| Formula | Case | Functional | Remark | C_Q (e²qQ/h) of ⁶⁷Zn [MHz] |
|---|---|---|---|---|
| amorphous Ga-Zn-O with Ga:Zn = 1:5 | Zn atom (bonded to 4 O at 1.93 to 2.12 Å) (the higher in coupling of 2 such), melt-quench model no. 5, without defects | r2SCAN with semicore states | such values missed their lab check; a learned potential made the glass | 29.7 |
| amorphous Ga-Zn-O with Ga:Zn = 1:1 | Zn atom (bonded to 4 O and 1 H; to 5 O without the defect; 1.73 Å from the defect) at interstitial H (charge -1; as H on metal; nearest metals Zn at 1.7 Å, Zn at 1.7 Å, Ga at 2.6 Å, Ga at 3.0 Å and Zn at 3.4 Å) | LAK on r2SCAN geometries | such values missed their lab check; a learned potential made the glass; the structure isn't a minimum in HSE06; usually not the lowest form at this charge | 22.8 |
| amorphous 1:3:6 indium-gallium-zinc oxide | Zn atom (bonded to 4 O; 3.70 Å from the defect) at an O vacancy (charge +2; the missing O was bonded to 2 Ga and 2 Zn; nearest metals Zn at 2.1 Å, Ga at 2.5 Å, Zn at 2.5 Å, Ga at 3.3 Å and Ga at 3.3 Å) | LAK on r2SCAN geometries | such values missed their lab check; a learned potential made the glass; includes a lasting rearrangement of the glass | 14.5 |